Computed values

r²SCAN, intrinsic part, bands filled at 300 K predicts that CuGaHf [P63/mmc] has a spin Hall conductivity (r2SCAN) of -322 ħ/e S/cm.

r²SCAN, intrinsic part, bands filled at 300 K gives Ga2Hf3 [P4/mbm] a spin Hall conductivity (r2SCAN) of -240 ħ/e S/cm and a collinear spin Hall conductivity from r2SCAN with spins parallel to the spin current of 43 ħ/e S/cm.

r²SCAN, intrinsic part, bands filled at 300 K gives Se4Ta [C2/c] a spin Hall conductivity (r2SCAN) of -5 ħ/e S/cm and a collinear spin Hall conductivity from r2SCAN with spins parallel to the spin current of 82 ħ/e S/cm.

r²SCAN, intrinsic part, bands filled at 300 K gives Ag4LiMg [C2/m] a spin Hall conductivity (r2SCAN) of 183 ħ/e S/cm.